Compound & Space group & Case & Theory & Remark & Result \\
\hline
Pb3SSeTe & C2/m & (100) surface, 19.5 Å film & DFT (r2SCAN) & - & E$_{surf}$ 0.3 J/m^2 \\
C15 TaV2 & Fd-3m & In substituting for V, 1 in 16 & DFT (r2SCAN) & - & electronic density of states near the Fermi level (within about 0.4 eV) 0.913 states/eV per atom \\
GeP & R3m & 2D form, layer number N = 1 & rVV10 & - & E$_{form}$ 0.1 eV per atom \\
InSbSSe$_2$ & P3m1 & 2D form, thickness of 3 layers & rVV10 & doubtful & electron affinity (EA) 4.7 eV \\
(10-10) CoRh$_2$ surface & P-3m1 & thickness t = 4.6 Å & r²SCAN+rVV10 & - & net spin moment 1.4 μB per atom \\
gamma-MoC & P-6m2 & antimony incorporated on the molybdenum sublattice (Sb$_{Mo}$), 1/18 substitution & hybrid DFT (HSE06) & - & substitutional energy 6.1 eV \\
AlCu$_4$CoRu$_2$ & R3m & palladium incorporated on the ruthenium sublattice (Pd$_{Ru}$) (next to 3 Al, 1 Co, 7 Cu and 3 Ru), 1/8 substitution & r²SCAN+rVV10 & - & electronic density of states near the Fermi level (within about 0.4 eV) 0.497 states/eV per atom; spin polarisation near the Fermi level -10.69 %; total magnetization of the cell 12.95 Bohr magnetons; maximum spin magnetic moment on a single atom 2.105 Bohr magnetons \\
AlAu$_3$Y$_4$ & Pmm2 & zinc incorporated on the gold sublattice (Zn$_{Au}$) (site 1 of 3), 1/12 substitution & OFR2 & - & electronic density of states near the Fermi level (within about 0.4 eV) 0.841 states/eV per atom \\
Ta4AlSi & P4/mcc & neutral B interstitial, 24-atom cell, from the pure elements & DFT (PBEsol) & - & E$_{form}$ 0.7 eV \\
Ga$_5$InP$_6$ & Pm & - & PBE0 & - & theoretical maximum gap around the Fermi energy 2.917 eV; theoretical HOMO-LUMO energy gap ΔE$_{HL}$ 2.917 eV \\
half-Heusler PtTiGe & F-43m & scandium incorporated on the germanium sublattice (Sc$_{Ge}$), 1/8 substitution & B1WC & - & theoretical maximum gap around the Fermi energy 0.750 eV; theoretical HOMO-LUMO energy gap ΔE$_{HL}$ 0.000 eV; total magnetization of the cell 1 Bohr magnetons; maximum spin magnetic moment on a single atom 0.379 Bohr magnetons \\
Gd2Te3 & Pnma & (001) surface, 11.6 Å film & TASK & - & net spin moment 2.8 μB per atom \\
(10-10) AuPd$_2$Y$_3$Mg$_3$ surface & P-62m & thickness t = 6.4 Å & DFT (PBEsol) & - & electronic density of states near the Fermi level (within about 0.2 eV) 0.848 states/eV per atom \\
(110) SnAg$_2$Te$_3$ surface & Cmc2$_1$ & thickness t = 20.2 Å & DFT (PBEsol) & - & E$_{surf}$ 0.3 J/m^2 \\
Rh2Pd3 & - & (0001) film, about 11 Å thick ({111} on the underlying cubic axes), with Ru for the outermost Rh & DFT (PBEsol) & - & theoretical electronic band gap 0.0 eV \\
ScGeTaO6 & P42nm & Hf substituting for Sc, 1 in 4 & hybrid DFT (HSE06) & doubtful: it includes the strain energy of another functional's geometry & substitutional energy 1.0 eV \\
MgCd3S2Se2 & R3m & neutral Cd vacancy (next to 4 Se), 32-atom cell & DFT (PBEsol) & - & theoretical maximum gap around the Fermi energy 0.984 eV; theoretical HOMO-LUMO energy gap ΔE$_{HL}$ 0.000 eV \\
(11-20) HgNaCsF$_6$ surface & P312 & thickness t = 8.9 Å & hybrid DFT (HSE06) & - & theoretical smallest direct gap 0.431 eV \\
(001) Ti$_2$As surface & I4/mmm & thickness t = 21.1 Å & DFT (r2SCAN) & - & electronic density of states near the Fermi level (within about 0.2 eV) 0.828 states/eV per atom \\
(010) VTi$_2$Si$_2$Ge surface & Cmmm & thickness t = 6.4 Å & DFT (r2SCAN) & doubtful & E$_{surf}$ 1.1 J/m^2 \\
AlIn$_2$PAs$_2$ & I-4m2 & - & SCAN & - & theoretical maximum gap around the Fermi energy 0.976 eV; theoretical HOMO-LUMO energy gap ΔE$_{HL}$ 0.976 eV \\
MnPt3O6 & Cmmm & neutral Pt vacancy (6-fold site), 30-atom cell, from the pure elements & r²SCAN-L & not the ground state; doubtful: it includes the strain energy of another functional's geometry & E$_{form}$ 1.3 eV \\
Nb2MoWPt2Al10 & Fmm2 & - & DFT (r2SCAN) & - & E$_{form}$ -0.5 eV per atom \\
AlGaTeSe & P3m1 & neutral missing selenium atom (v$_{Se}$) (site 1 of 4), simulation box of 48 atoms & HSE06+D3(BJ) & - & theoretical maximum gap around the Fermi energy 0.942 eV; theoretical HOMO-LUMO energy gap ΔE$_{HL}$ 0.942 eV \\
(101) WTaSi$_4$ surface & P4/mmm & thickness t = 12.0 Å & hybrid DFT (HSE06) & doubtful: it includes the strain energy of another functional's geometry & E$_{surf}$ 2.4 J/m^2 \\
NiYGe & Pnma & neutral missing germanium atom (v$_{Ge}$), simulation box of 24 atoms & DFT (r2SCAN) & - & electronic density of states near the Fermi level (within about 0.4 eV) 0.545 states/eV per atom \\
Ag$_3$Au$_4$Pd & - & film with its surfaces parallel to the (100) planes, ~10 Å slab cut parallel to the {110} planes of the tetragonal parent structure & DFT (r2SCAN) & - & electronic density of states near the Fermi level (within about 0.2 eV) 0.248 states/eV per atom \\
(001) AlAg surface & Fd-3m & thickness t = 8.0 Å & r²SCAN+D4 & - & electronic density of states near the Fermi level (within about 0.2 eV) 0.422 states/eV per atom \\
Sr$_4$Po$_3$S & Pm-3m & - & SG4 & doubtful: it includes the strain energy of another functional's geometry & formation energy referenced to the Fm-3m phases of SrPo and SrS 99.18 meV per atom \\
ZnNi$_6$Mn & P-6m2 & neutral missing nickel atom (v$_{Ni}$) (site 1 of 2), simulation box of 24 atoms & hybrid DFT (HSE06) & - & electronic density of states near the Fermi level (within about 0.4 eV) 0.267 states/eV per atom; spin polarisation near the Fermi level -18.79 %; total magnetization of the cell 24.14 Bohr magnetons; maximum spin magnetic moment on a single atom 4.013 Bohr magnetons \\
Mn$_3$Si & Fm-3m & lutetium incorporated on the manganese sublattice (Lu$_{Mn}$) (next to 8 Mn), 1/24 substitution & vdW-DF2 & doubtful & electronic density of states near the Fermi level (within about 0.4 eV) 1.022 states/eV per atom; spin polarisation near the Fermi level 63.01 %; total magnetization of the cell 4.559 Bohr magnetons; maximum spin magnetic moment on a single atom 2.214 Bohr magnetons \\
NiPt$_3$ & P-6m2 & neutral missing nickel atom (v$_{Ni}$), simulation box of 36 atoms & DFT (r2SCAN) & - & mean radial shift ⟨Δr⟩ of the defect's first neighbours (negative if inward) -0.025 Å; largest host-atom relaxation distance 0.034 Å \\